Simulation summary

* bare Ru(0001) surface, reaction RuO4 → RuO3* + O* at a full inhibitor layer of methanethiol (bound by MeSH → CH3S* + ½ H2; 6.3 per nm²), 1.57 nm² cell: r2SCAN+rVV10 (remark: not checked against measurements; an unconfirmed saddle; other bonds change too; the inhibitors move aside, over an unknown barrier) E_TS relative to the separated reactants -3.09 eV, change in transition-state energy on inhibition, inhibited minus uninhibited, most favourable site on each surface 2.18 eV
* gas-phase reaction Ta(CH2SiMe3)Cl4 → TaCl4 + CH2SiMe3: a collision-limit estimate on ωB97M-V//PBE0-D3(BJ) (remark: not checked against measurements) log10 of an upper bound on the high-pressure rate constant in s⁻¹ at 200 °C -5.7, log10 of an upper bound on the high-pressure rate constant in s⁻¹ at 300 °C -1.0, log10 of an upper bound on the high-pressure rate constant in s⁻¹ at 400 °C 2.2
* Al-terminated RuAl(100) with one Al atom in the surface plane replaced by Zr: RPBE on rescaled rev-vdW-DF2 geometries (remark: the same calculation in rev-vdW-DF2 missed its lab check on pure metals) reaction energy ΔE for host + Zr(s) → Zr-substituted host + Al(s) -0.13 eV, impurity segregation energy, E(this site) − E(same site type 5.8 Å deep) -0.06 eV
* clean W(110) vs. amorphous SiO₂ with 4.1 OH/nm², initial uptake of trichloro(cyclopentadienyl)hafnium with no inhibitor, precursor at 10 Pa: transition-state theory on r2SCAN+rVV10 (no better than guessing on published processes) (remark: this method missed its lab check on sticking probabilities; first steps on ideal surfaces, not a film's selectivity; one patch of a glass that a learned potential made; the slab has a lower form; this approach missed its lab check on selectivity; uptake on SiO2 may be too low; uptake on W(110) may be too high) log10 of the W(110)/SiO₂ uptake rate ratio at 150 °C 1.2, log10 of the W(110)/SiO₂ uptake rate ratio at 250 °C 2.2, log10 of the W(110)/SiO₂ uptake rate ratio at 350 °C 2.8
* three-coordinated Si defect (2 × Si, 1 × O neighbors) near the interface of Si(001) with a SiO₂/HfO₂ stack, SiO₂ next to the Si, 0.6 Å into the Si from interface 1, the upper (001) face of Si against SiO2, total charge 0, reaction: Si• + HCl → Si-Cl + H: r2SCAN+rVV10 (remark: one path at one site in one model; the released atom ends up bonded, not free; not checked against measurements) E_a (forward) 0.45 eV
* Bi-doped α-PbO₂-type TiO₂ (2 Bi_Ti + 1 V_O per 12 f.u.), lowest arrangement found, stress-free: HSE06 on r2SCAN+rVV10 geometries (remark: the same calculation in r2SCAN+rVV10 missed its lab check; the rutile cell is partly reconstructed; the rutile cell can't hold a distortion that may lower it; the α-PbO2-type cell is partly reconstructed; these methods wrongly put other TiO2 phases below rutile; the α-PbO2-type cell's phonons weren't tested) total energy referenced to the rutile polymorph -81.7 meV per formula unit
* the reaction SiH3F* → SiH3* + F* on Si-terminated TaSi2(10-12): rev-vdW-DF2 (remark: not checked against measurements) Δ_rE for separately adsorbed species -0.01 eV
* Mo segregated at the Σ5 (310)[001] symmetric tilt grain boundary in fcc Cu, substituting for Cu 3.3 Å from the boundary plane, one solute atom per 0.81 nm²: DFT-r2SCAN (remark: this method missed its lab check) segregation energy from substitutional solution in bulk copper (negative when the solute is bound) -0.21 eV
* the gas-phase dissociative ionization e⁻ + MoCp(allyl)(CO) → Mo(allyl)(CO) + Cp⁺ + 2 e⁻: B2GP-PLYP-D3(BJ)//ωB97X-D3(BJ) (remark: not checked against measurements; a ground state's spin is unsure; spin-contaminated) thermodynamic threshold energy at 0 K 13.01 eV
* gas-phase reaction Te(SMe)2 → Te(SMe) + SMe: a collision-limit estimate on ωB97M(2)//PBE0-D3(BJ) (remark: not checked against measurements) log10 of an upper bound on the high-pressure rate constant in s⁻¹ at 200 °C -4.6, log10 of an upper bound on the high-pressure rate constant in s⁻¹ at 300 °C -0.5, log10 of an upper bound on the high-pressure rate constant in s⁻¹ at 400 °C 2.3
* a-GaZnO (Ga:Zn = 1:1), O atom (neighbours Ga at 1.83 Å (which has 4 O), Ga at 1.91 Å (3 O), Zn at 1.95 Å (4 O); 2.62 Å from the defect) at interstitial H (charge -1; as H on metal; nearest metals Ga at 1.6 Å, Zn at 2.4 Å, Ga at 3.0 Å, Ga at 3.2 Å and Zn at 3.3 Å): r2SCAN ΔSCF (remark: not checked against measurements; a learned potential made the glass; usually not the lowest form at this charge; without the cell's charged background, about 0.2 eV higher per unit of positive charge) O 1s BE shift vs. mean O BE of the defect-free film 0.02 eV
* gaseous CCl3I, name: trichloroiodomethane: r2SCAN-D4//ωB97X-D3(BJ) (remark: not checked against measurements) adiabatic ionization energy (AIE) with the cation as a loose complex of fragments 9.22 eV, vertical EA 0.90 eV, EA_adiab 2.04 eV, anion VDE 2.73 eV
* bare Mo(110), reaction Mo(cht)(CO)3 → Mo(cht)(CO)3* (between the inhibitors; Mo(cht)(CO)3 = tricarbonyl(cycloheptatriene)molybdenum) at a full inhibitor layer of ethanol (bound by EtOH → C2H5O* + ½ H2; 5.9 per nm²), 1.54 nm² cell: optB88-vdW//r2SCAN+rVV10 (remark: not checked against measurements; the inhibitors move aside, over an unknown barrier) energy change of reaction from isolated reactants to adsorbed products -2.04 eV
* Si(111) with one Cl on each top Si atom, etch step (*Si)3SiCl + HCl(g) → (*Si)2SiCl2 + *SiH (HCl breaking the Si-Si back bond), 1.15 nm² cell: r2SCAN+rVV10 zero-point energy contribution to the adsorption energy prior to reaction 0.02 eV
* NH₃-based thermal ALD of rhodium on Rh(211) from the acetylacetonate precursor Rh(C₂H₄)₂(acac), doses: 10 Pa for 2 s then 100 Pa for 10 s, with 5 s purges, acac: acetylacetonate: a mean-field microkinetic model on rev-vdW-DF2 (worse than guessing on published processes) (remark: this model missed its lab check; every site acts as a step edge in the model; the model has no sink for the precursor's carbon, so any that stays limits growth; no sign that the precursor is stable; saturation is unsure, as dense layers rebuild the surface; rests on which adsorbates are assumed to crowd each other; the precursor may go on decomposing, so the real window may end far lower; the film may be impure) ALD process window, max. temperature (50–400 °C scanned) 400 °C
* Si dangling bond (backed by one Ge, one O and one Si) near the interface of HfO₂/SiO₂ on Si₀.₇₅Ge₀.₂₅(001) strained to Si, 0.6 Å into the Si0.75Ge0.25 from interface 1, the upper (001) face of Si0.75Ge0.25 against SiO2, total charge 0, reaction: Si-H + H′2 → Si-H′ + HH′: DFT-r2SCAN (remark: one path at one site in one model; more than one step, with one saddle converged; the same calculation in HSE06 missed its lab check) energy of the transition state with respect to a lone neutral passivated site and a free H₂ molecule 2.37 eV
* Al(CH₃)F(ads) → AlF(ads) + CH₃(ads) on mixed-terminated (Al/Ir) IrAl(110): rev-vdW-DF2 breaking Al-C bond distance at the TS 2.88 Å, transition-state imaginary-mode wavenumber with immobile slab atoms, sign dropped 57 cm^-1, q_Bader(ads) at the TS 0.75 e, ZPE(TS) − ZPE(reactant state) -0.01 eV
* Si-terminated C49-TiSi₂(021) slab (cell edges a < c < b) with adsorbed SiI₃: rev-vdW-DF2 (remark: this method missed its lab check; the surface itself rearranges; an adsorbate has partly split; some starts fell apart, so it may be short-lived) formation energy E_f with respect to gaseous HI, SiH₄ and H₂ -3.37 eV
* Σ61 (954)[-111] symmetric tilt grain boundary in fcc Al: LAK + Landauer transport (remark: the same calculation in r2SCAN missed its lab check) specific resistance (resistance × area) 0.357 fΩ m², electron reflection coefficient R (mean) 33.1 %, Landauer conductance per unit area 0.9272 ×10¹⁵ S/m²
* amorphous form of InGaZnO₄, Ga atom (neighbours O at 1.83, 1.85, 1.86 and 1.88 Å; nearest metal Zn at 2.83 Å; 2.54 Å from the defect) at interstitial H (charge 0; as H on metal; nearest metals Zn at 1.8 Å, Ga at 2.5 Å, Ga at 2.6 Å, Ga at 2.8 Å and Zn at 2.9 Å): LAK on r2SCAN geometries (remark: a learned potential made the glass; the structure isn't a minimum in HSE06; this form is never the stable one in HSE06) N_s↑ − N_s↓ in the atom's PAW sphere -0.002 electrons, p-electron spin moment of the atom within its PAW sphere -0.004 electrons, local d spin magnetization in the PAW sphere 0.000 electrons
* two-HF pathway for Si–O cleavage in the SiF₃-OSiH₃ model of SiO₂ in aqueous solution, 3 further explicit waters, etchant at 1 mol/L, its parts already together, associative path: DLPNO-CCSD(T)/CBS//B3LYP-D4 plus ωB97M-V/SMD solvation (remark: this method missed its lab check) ΔG_PC relative to isolated reactants (T = 25 °C) 1.9 kJ mol⁻¹
* Mg on Sn's site in free-standing monolayer 1T-SnSe2: DFT-HSE06 (remark: a further charge may be stable) favoured charge state q for E_F in the middle of the gap 0.00 e, upper limit of the stable charge-state range 2 e, q_min (stable charge states) -2 e
* bare W(110) surface, full inhibitor layer of pinacolborane (bound by HBpin → BC6H12O2* + ½ H2), 1.48 nm² cell, 2.7 molecules per nm²: r2SCAN+rVV10 (remark: this form may be reached only by further steps) maximum gap diameter in the layer after loss of its most weakly bound molecule 4.8 Å, fractional surface coverage by the molecules' van der Waals spheres 0.94, diameter of the widest gap between adsorbed molecules 1.1 Å, average height of each molecule's highest atom above the surface 5.6 Å
* (112) surface of tetragonal (P42/nmc) ZrO2, indexed on the primitive cell, with water at a chemical potential of -1.5 eV from a free molecule's energy at 0 K, lowest termination found: r2SCAN+rVV10 (remark: not checked against measurements) water coverage 5.4 H2O per nm²
* aqueous conversion of [Zn(NH3)2(OH)(H2O)2]⁺ (square pyramidal, singlet) to [Zn(NH3)2(OH)(H2O)]⁺ (tetrahedral, singlet), balanced by liquid water: ωB97M-V/SMD//B3LYP-D4 with 12 explicit outer waters and a learned potential's vibrations (remark: not checked against measurements; unsure by about 10 kJ/mol) standard Gibbs free energy change at 25 °C 7.0 kJ mol⁻¹
* reaction Ir(EtCp)(chd)* → Ir(cyclo[CH2CHCHCHCHCH])(EtCp)* + H* on Ir(111) precovered with 7.4 O per nm², 1.61 nm² cell, chd: 1,3-cyclohexadiene: RPBE//rev-vdW-DF2 (remark: it binds differently on the clean surface) difference in gas-referenced transition-state energy between the covered and clean surfaces (covered − clean) 0.25 eV
* amorphous form of In₂O₃, O atom (bonded to 4 In; 2.66 Å from the defect) at an O vacancy (charge +2; the missing O was bonded to 4 In; nearest metals In at 2.3 Å, In at 2.5 Å, In at 2.5 Å, In at 2.6 Å and In at 3.1 Å): DFT-r2SCAN (remark: not checked against measurements; a learned potential made the glass; without the cell's charged background, about 0.2 eV higher per unit of positive charge; with the core hole its sign may differ) initial-state oxygen 1s core-electron binding energy minus its mean value in the film without defects 0.51 eV, initial-state O 1s core-level binding energy shift relative to the same atom in the defect-free structure 0.50 eV
* alpha-Al2O3 in R-3c, La on Al's site, charge +2, spin 1, about C1 symmetry, nucleus: O with 4 Al at 1.86 to 1.99 Å, 2.57 Å from the atom with the most spin: DFT-HSE06 Fermi contact hyperfine coupling a_iso of ¹⁷O -2.35 MHz, electron–nuclear dipolar coupling constant T for ¹⁷O (A∥ = A_iso + 2T) -3.10 MHz, C_Q(¹⁷O) 2.04 MHz, asymmetry of the EFG tensor 0.58, local spin population from Voronoi analysis 0.033 electrons, N_s↑ − N_s↓ in the atom's PAW sphere 0.001 electrons
* the reaction 8 NiSi2(s) + Ni(PF3)4(g) → 9 NiSi(s) + 4 SiP(s) + 3 SiF4(g): r2SCAN+rVV10//rev-vdW-DF2 (remark: this method missed its lab check, putting depositions too far uphill) reaction energy (electronic) -9.83 eV, Gibbs reaction energy at 200 °C, all gases at 1 bar each -11.04 eV, Gibbs reaction energy at 300 °C, all gases at 1 bar each -11.26 eV, Gibbs reaction energy at 400 °C, all gases at 1 bar each -11.47 eV
* niobium trialuminide in #139, diffusion of interstitial F, in the fastest direction, within the (001) plane, under 1 bar each of HF and H2, as if the solution stayed dilute and no compound formed: RPBE + harmonic transition-state theory on rescaled r2SCAN geometries and vibrations (remark: not checked against measurements; a lower path may have been missed; the barrier differs much at the rougher settings that chose the path) log10 P (permeability in atoms/m/s, T = 100 °C) -19.4, log10 P (permeability in atoms/m/s, T = 400 °C) -2.8, log10 P (permeability in atoms/m/s, T = 800 °C) 5.0
* amorphous In-Zn oxide (In:Zn = 1:3), Zn atom (neighbours O at 1.95, 1.98 and 1.99 Å; H at 1.64 Å; nearest metal Zn at 2.77 Å; 1.64 Å from the defect) at an O vacancy holding two H (charge 0; as two H on metals; the missing O was bonded to 1 In and 3 Zn; nearest metals Zn at 1.9 Å, Zn at 2.1 Å, Zn at 2.2 Å, In at 2.3 Å and Zn at 3.0 Å): HSE06 ΔSCF on r2SCAN geometries (remark: not checked against measurements; a learned potential made the glass) Zn 2p BE shift vs. mean Zn BE of the defect-free film -0.04 eV
* the gas-phase dissociation CoH → Co + H: B2GP-PLYP-D3(BJ)//ωB97X-D3(BJ) (remark: not checked against measurements; the double hybrid and the other functionals disagree; spin-contaminated; an electronic state is unsure) dissociation energy at 0 K 1.84 eV